formula, system, functional, remark, Al 2p3/2 relative binding energy (substrate line set to zero) [eV], initial-state Al 2p3/2 chemical shift referenced to the substrate signal [eV], core-hole screening contribution to the Al 2p3/2 BE shift relative to the substrate signal [eV]
"Al2O3(0001) (α phase, clean surface)", "surface Al atom (bonded to 3 O, and to N of the adsorbate; 0.3 Å above the adsorbate-free surface's top heavy atom; one of 3 alike) beside intact adsorbed Zr(NMe2)4, coverage 0.73 per nm²", r2SCAN ΔSCF on r2SCAN+rVV10 geometries, "its lab check passed, but had no case like this", -0.65, -0.78, 0.13